Calculated properties

As2O8Sr3 (R-3m) was studied in r²SCAN+rVV10, where its modulus of rigidity (G) equals 48 GPa and its E-modulus equals 124 GPa.
Within DFT-r2SCAN, AlPd3Pt4 (I4/mmm) is found to have a modulus of rigidity (G) of 64 GPa.
Within DFT-r2SCAN, AlGeTa (Fdd2) is found to have a modulus of rigidity (G) of 101 GPa and an E-modulus of 251 GPa.
Nb3Sb (Pm-3n) was studied in DFT-r2SCAN, where its modulus of rigidity (G) equals 87 GPa and its E-modulus equals 225 GPa.